Q: What does HSE06 + SOC give for CuGeIrS4 in #74?
A: The undoped Seebeck coefficient with scattering by density of states (900 K) is -741 μV/K.

Q: What does HSE06 + SOC give for Ba3Ga2Sb4 in C2/m?
A: The undoped Seebeck coefficient with scattering by density of states (300 K) is -8 μV/K.

Task: estimate the HSE06 + SOC result for Cu3AsO4 in #121.
Answer: undoped Seebeck coefficient with scattering by density of states (300 K) -625 μV/K, undoped Seebeck coefficient with scattering by density of states (600 K) -282 μV/K and undoped Seebeck coefficient with scattering by density of states (900 K) -180 μV/K

Q: What does HSE06 + SOC give for the tungsten molybdenum selenide W7MoSe16 in #187?
A: The undoped Seebeck coefficient with scattering by density of states (600 K) is 372 μV/K.

Task: estimate the HSE06 + SOC result for Ba3BN3 in #123.
Answer: undoped Seebeck coefficient with scattering by density of states (600 K) -946 μV/K

Q: What does r²SCAN + SOC give for Cu3Ta7O19 in P63/m (remark: The undoped crystal's own electrons and holes change the coefficient by 10 μV/K or more up to 10¹⁸ per cm³ at 900 K, and the second set's often at heavier doping and lower temperature too. Those values hang on the gap, and on giving electrons and holes the same relaxation time. r2SCAN usually makes a gap too narrow. In the DFT code and without spin-orbit coupling, HSE06 gives these bands a gap of 2.45 eV)?
A: The undoped Seebeck coefficient with scattering by density of states (600 K) is -1127 μV/K.

Q: What does r²SCAN + SOC give for scandium sesquisulfide in #15?
A: The undoped Seebeck coefficient with scattering by density of states (600 K) is -309 μV/K.

Q: What does HSE06 + SOC give for SnNb3S6 in P63/mcm?
A: The undoped Seebeck coefficient with scattering by density of states (300 K) is 0 μV/K and the undoped Seebeck coefficient with scattering by density of states (900 K) is -2 μV/K.

Task: estimate the r²SCAN + SOC result for lanthanum ditelluride in #129 (remark: The undoped crystal's own electrons and holes change the coefficient by 10 μV/K or more up to 10²⁰ per cm³ at 300 K, up to 10²¹ at 600 K and up to 10²¹ at 900 K, and the second set's often at heavier doping and lower temperature too. Those values hang on the overlap, and on giving electrons and holes the same relaxation time. r2SCAN can close a real gap).
Answer: undoped Seebeck coefficient with scattering by density of states (300 K) 7 μV/K

Task: estimate the HSE06 + SOC result for palladinite (palladium monoxide).
Answer: undoped Seebeck coefficient with scattering by density of states (600 K) 237 μV/K and undoped Seebeck coefficient with scattering by density of states (900 K) 51 μV/K

Task: estimate the r²SCAN + SOC result for CdC6O4Cl2·3H2O in C2/c (remark: The undoped crystal's own electrons and holes change the coefficient by 10 μV/K or more up to 10¹⁸ per cm³ at 900 K, and the second set's often at heavier doping and lower temperature too. Those values hang on the gap, and on giving electrons and holes the same relaxation time. r2SCAN usually makes a gap too narrow. HSE06 gives these bands a gap of 2.11 eV; The holes are so heavy that they may hop rather than move in bands, which the calculation assumes).
Answer: undoped Seebeck coefficient with scattering by density of states (600 K) 414 μV/K

Q: What does r²SCAN + SOC give for LaTeCl in #129 (remark: The undoped crystal's own electrons and holes change the coefficient by 10 μV/K or more up to 10¹⁹ per cm³ at 900 K, and the second set's often at heavier doping and lower temperature too. Those values hang on the gap, and on giving electrons and holes the same relaxation time. r2SCAN usually makes a gap too narrow. HSE06 gives these bands a gap of 0.89 eV)?
A: The undoped Seebeck coefficient with scattering by density of states (300 K) is -744 μV/K.

Task: estimate the HSE06 + SOC result for AsTeSe2 in #1.
Answer: undoped Seebeck coefficient with scattering by density of states (600 K) -16 μV/K

Task: estimate the r²SCAN + SOC result for the tungsten molybdenum telluride WMo2Te6 in #156 (remark: The undoped crystal's own electrons and holes change the coefficient by 10 μV/K or more up to 10¹⁸ per cm³ at 600 K and up to 10¹⁹ at 900 K, and the second set's often at heavier doping and lower temperature too. Those values hang on the gap, and on giving electrons and holes the same relaxation time. r2SCAN usually makes a gap too narrow. HSE06 gives these bands a gap of 0.87 eV).
Answer: undoped Seebeck coefficient with scattering by density of states (300 K) 952 μV/K

Task: estimate the DFT-HSE06 result for the thallium holmium selenide TlHoSe2 in #166.
Answer: undoped Seebeck coefficient with scattering by density of states (900 K) 912 μV/K

Task: estimate the r²SCAN + SOC result for the Sr-Ca-Zn-Bi compound SrCaZnBi2 in #36 (remark: The undoped crystal's own electrons and holes change the coefficient by 10 μV/K or more up to 10¹⁹ per cm³ at 300 K, up to 10²⁰ at 600 K and up to 10²⁰ at 900 K, and the second set's often at heavier doping and lower temperature too. Those values, of which some even have their sign reversed, hang on the overlap, and on giving electrons and holes the same relaxation time. r2SCAN can close a real gap. HSE06 gives these bands no gap).
Answer: undoped Seebeck coefficient with scattering by density of states (600 K) -6 μV/K

Q: What does HSE06 + SOC give for NiPd3S4 in P42/m?
A: The undoped Seebeck coefficient with scattering by density of states (600 K) is -619 μV/K and the undoped Seebeck coefficient with scattering by density of states (900 K) is -547 μV/K.

Q: What does HSE06 + SOC give for the titanium platinum antimonide Ti3Pt4Sb4 in #121?
A: The undoped Seebeck coefficient with scattering by density of states (600 K) is -251 μV/K and the undoped Seebeck coefficient with scattering by density of states (900 K) is -107 μV/K.

Task: estimate the HSE06 + SOC result for the Hf-Ga compound HfGa2 in #141.
Answer: undoped Seebeck coefficient with scattering by density of states (300 K) 1 μV/K

Q: What does HSE06 + SOC give for RuTe2 in Pa-3?
A: The undoped Seebeck coefficient with scattering by density of states (600 K) is -573 μV/K and the undoped Seebeck coefficient with scattering by density of states (900 K) is -368 μV/K.

Task: estimate the r²SCAN + SOC result for the sodium barium phosphide NaBaP in #189.
Answer: undoped Seebeck coefficient with scattering by density of states (600 K) -251 μV/K

Task: estimate the r²SCAN + SOC result for the scandium nickel silicide ScNiSi3 in #65 (remark: The undoped crystal's own electrons and holes change the coefficient by 10 μV/K or more up to 10²¹ per cm³ at 300 K, up to 10²¹ at 600 K and up to 10²¹ at 900 K, and the second set's often at heavier doping and lower temperature too. Those values hang on the overlap, and on giving electrons and holes the same relaxation time).
Answer: undoped Seebeck coefficient with scattering by density of states (300 K) 0 μV/K, undoped Seebeck coefficient with scattering by density of states (600 K) 0 μV/K and undoped Seebeck coefficient with scattering by density of states (900 K) 0 μV/K

Task: estimate the r²SCAN + SOC result for LaCuOS in P4/nmm.
Answer: undoped Seebeck coefficient with scattering by density of states (900 K) -986 μV/K

Q: What does r²SCAN + SOC give for indium(II) sulfide in #194?
A: The undoped Seebeck coefficient with scattering by density of states (600 K) is -1027 μV/K.

Task: estimate the HSE06 + SOC result for trigonal barium silicide.
Answer: undoped Seebeck coefficient with scattering by density of states (300 K) -6 μV/K, undoped Seebeck coefficient with scattering by density of states (600 K) -14 μV/K and undoped Seebeck coefficient with scattering by density of states (900 K) -20 μV/K